At the LDA level, Cu<sub>2</sub>GeSTeSe [P1, No. 1] (remark: doubtful: it includes the strain energy of another functional's geometry) shows an energy of mixing from Cu2GeSSe2 and Cu2GeSTe2 in the Imm2 structure of 7.364 meV/atom.